Calculated properties

Task: estimate the r2SCAN+rVV10 result for ZrAsTe (Immm) (temperature: 600).
Answer: r2SCAN BTE 4ph share of heat-carrying phonon scattering at T = 600 K 7.2 % and r2SCAN BTE mean free path Λ50 at 50% thermal conductivity accumulation at 600 K 23.3 nm